First-principles data

4-coordinated vacancy neighboring a pair of dopant atoms in Sn-doped polar HfO2 for Δμ(O) = −2 eV | VASP (PBEsol, Makov-Payne) (remark: Fermi level 2 eV below the conduction edge) | formation energy 2.77 eV